baddeleyite-type HfO$_2$, N dopant on an O site neighboring an In dopant on a Hf site (N$_\text{O}$–In$_\text{Hf}$), lowest-energy configuration for each charge state by DD-r²SCAN (remark: not checked against measurements) -> relaxation volume (charge +4, Fermi level at the valence band top) 12.4 Å³, relaxation volume (charge +4, Fermi level at the conduction band bottom) 17.4 Å³, slope of the formation energy with tensile biaxial strain in the (001) plane (charge +4, Fermi level at the valence band top) -101 meV/%, slope of the formation energy with tensile strain under uniaxial stress along [100] (charge +4, Fermi level at the valence band top) -2 meV/%